## aqueous species Au(C<sub>2</sub>H<sub>3</sub>O<sub>2</sub>)(OH)(H<sub>2</sub>O)<sub>2</sub>⁺, square planar, singlet, ligand bound by 1 carboxyl O; ligand, in any protonation state: acetate
ωB97M-V/SMD//B3LYP-D4 with 12 explicit outer waters results
net intrinsic atomic orbital charge of the outer-sphere water molecules: 0.36 e

## aqueous [Sn(C10H12N2O8)]²⁻, roughly trigonal prismatic, singlet, ligand bound by 2 amine N and 4 carboxyl O; ligand, in any protonation state: ethylenediaminetetraacetate
ωB97M-V/SMD//B3LYP-D4 with 12 explicit outer waters results
net intrinsic atomic orbital charge of the outer-sphere water molecules: -0.70 e